CaGaI3 in C2/m by r2SCAN → unit cell dimension a 7.924 Å, b-axis length 13.79 Å, c-axis length 8.014 Å
CsCaI3 (cesium calcium iodide) in R-3c, Se_I center, substituted fraction x = 1/18 by HSE06 (remark: doubtful: the cells may differ in a second way, such as a distortion that only some of them made, so their differences needn't come from the stated change) → unit cell dimension a 8.731 Å, c-axis length 21.22 Å, per-atom volume change ΔV/V0 -1.086 %
SnS2 (tin disulfide) in I41/amd, Ge_S center, substituted fraction x = 1/16 by r2SCAN → unit cell dimension a 7.363 Å, c-axis length 10.65 Å, average bond length at the dopant site (3 nearest neighbors) 2.780 Å, per-atom volume change ΔV/V0 1.559 %
Hf2PdZnGe2 in Pmc21 by r2SCAN → unit cell dimension a 3.917 Å, b-axis length 7.760 Å, c-axis length 6.607 Å